Calculated properties

[DFT (r2SCAN)] AgCo3Cu3 (R3m, #160), (11-20) surface plane, 3.8 Å thin film: density of states within about 0.2 eV of the Fermi level = 0.492 states/eV per atom, largest spin moment on one atom = 2.082 μB
[DFT (PBEsol)] Ba3Au4, (010) film, about 12 Å thick, with Ni for the outermost Au: density of states within about 0.2 eV of the Fermi level = 0.675 states/eV per atom, spin polarisation near the Fermi level = -3.58 %, largest spin moment on one atom = 0.122 μB
[DFT-LDA] Mg3ZnAl (C2/m), (110) surface, 8.3 Å film: density of states within about 0.2 eV of the Fermi level = 0.459 states/eV per atom
[HSE12s] CrZn4 (I4/m, #87): density of states within about 0.2 eV of the Fermi level = 0.242 states/eV per atom, spin polarisation near the Fermi level = -17.80 %, largest spin moment on one atom = 4.071 μB
[DFT (r2SCAN)] Ir5Sc4Ti (P4/mmm, #123), (110) surface plane, 8.7 Å thin film: density of states within about 0.2 eV of the Fermi level = 0.656 states/eV per atom
[TM] Co3Ga2V (P4/mmm, #123), (110) surface plane, 7.6 Å thin film: density of states within about 0.2 eV of the Fermi level = 0.951 states/eV per atom
[DFT (PBEsol)] Hf4N4Ta (I4/m, #87), (100) surface plane, 14.0 Å thin film: density of states within about 0.2 eV of the Fermi level = 0.375 states/eV per atom
[DFT (r2SCAN)] Fe5NiPt4 (Pmmm, #47), (110) surface plane, 8.6 Å thin film: density of states within about 0.2 eV of the Fermi level = 0.664 states/eV per atom, spin polarisation near the Fermi level = -53.73 %, largest spin moment on one atom = 3.320 μB